Simulation summary

According to GGA-PBEsol, the Sc₅AsTe₅ (100) surface (C2/m, #12) (18.1 Å thick film) has a density of states within about 0.2 eV of the Fermi level of 0.507 states/eV per atom.
At the r2SCAN+D4 level, InAg₂Sr₂ (C2/c, #15) shows a density of states within about 0.2 eV of the Fermi level of 0.598 states/eV per atom.
At the r2SCAN+rVV10 level, InNi₂CoSb (P-6m2, #187) shows a density of states within about 0.2 eV of the Fermi level of 0.848 states/eV per atom.
According to rMS-RPBEl, the Al₂CuCo₂ (110) surface (I4/mmm, #139) (8.0 Å thick film) has a density of states within about 0.2 eV of the Fermi level of 0.525 states/eV per atom, a spin polarisation near the Fermi level of -23.38 % and a largest spin moment on one atom of 1.508 μB.
At the r²SCAN level, the Al₅Ru₆Nb (001) surface (Immm, #71) (19.1 Å thick film) shows a density of states within about 0.2 eV of the Fermi level of 0.677 states/eV per atom.
At the HISS level, the AlPt₂Ba₂ (11-20) surface (R-3m, #166) (4.4 Å thick film) (remark: doubtful) shows a density of states within about 0.2 eV of the Fermi level of 0.666 states/eV per atom.
According to r2SCAN+D3(BJ), the (010) surface of GaAlAsSb (Cm) (13.3 Å film) has a density of states within about 0.2 eV of the Fermi level of 0.310 states/eV per atom.
At the r²SCAN level, a (110)-oriented slab of SnPd₂Hf (roughly 9 Å in thickness, outermost Hf sites occupied by Mg) shows a density of states within about 0.2 eV of the Fermi level of 0.511 states/eV per atom.
According to r²SCAN, a (110) film of Sr3Zn2Sn4 (about 9 Å thick (on the ordered crystal's own axes), with Ge for the outermost Sn) has a density of states within about 0.2 eV of the Fermi level of 0.386 states/eV per atom.
At the MGGAC level, Nb3SiN (Cmcm) shows a density of states within about 0.2 eV of the Fermi level of 0.396 states/eV per atom.
At the rev-vdW-DF2 level, the MoHf₅N₆ (10-10) surface (P-62m, #189) (9.2 Å thick film) shows a density of states within about 0.2 eV of the Fermi level of 0.458 states/eV per atom.
According to HSE, the (100) surface of PtPb2 (I4/mcm) (10.5 Å film) has a density of states within about 0.2 eV of the Fermi level of 0.498 states/eV per atom.
At the GGA-PBEsol level, the AuScSi (11-20) surface (P-6m2, #187) (6.3 Å thick film) shows a density of states within about 0.2 eV of the Fermi level of 0.548 states/eV per atom.
According to r²SCAN, RhNiCuGa (F-43m) has a density of states within about 0.2 eV of the Fermi level of 0.362 states/eV per atom and a mean Fermi velocity of 4.951 10⁵ m/s.
At the HSEsol+SOC level, the IrSc₂O₆ (001) surface (P4₂/mnm, #136) (14.0 Å thick film) shows a density of states within about 0.2 eV of the Fermi level of 0.301 states/eV per atom.
According to LDA, Zr₄Mg₃ (I4/mmm, #139) has a density of states within about 0.2 eV of the Fermi level of 0.693 states/eV per atom.
According to TM, the AlCu₄ (100) surface (P2₁/m, #11) (8.4 Å thick film) has a density of states within about 0.2 eV of the Fermi level of 0.390 states/eV per atom.
At the r2SCAN+D3(BJ)-ATM level, a two-dimensional (2D) nanosheet of PdBr₃ (C2/m, #12) (2L) (remark: doubtful: the cells may differ in a second way, such as a distortion that only some of them made, so their differences needn't come from the stated change) shows a density of states within about 0.2 eV of the Fermi level of 0.830 states/eV per atom.
According to HSEsol, the D8m pentavanadium trisilicide (101) surface (6.3 Å thick film) has a density of states within about 0.2 eV of the Fermi level of 0.511 states/eV per atom.
At the GGA-PBEsol level, the AgSr₄ (010) surface (Fdd2, #43) (3.8 Å thick film) shows a density of states within about 0.2 eV of the Fermi level of 1.565 states/eV per atom.
At the GGA-PBEsol level, the ordered CaCu₂Si₀.₅Ge₀.₅ (10-10) surface (P-3m1, #164) (10.6 Å thick film) (remark: doubtful) shows a density of states within about 0.2 eV of the Fermi level of 0.450 states/eV per atom.
According to LDA, the Al₂Zn₄Sc₃ (001) surface (C2/m, #12) (14.5 Å thick film) has a density of states within about 0.2 eV of the Fermi level of 0.583 states/eV per atom.
At the LDA level, Nb2CSb (R-3m) shows a density of states within about 0.2 eV of the Fermi level of 0.703 states/eV per atom and a mean Fermi velocity of 4.084 10⁵ m/s.
At the MS0 level, the Zr₄N₅ (100) surface (I4/m, #87) (14.4 Å thick film) shows a density of states within about 0.2 eV of the Fermi level of 0.169 states/eV per atom.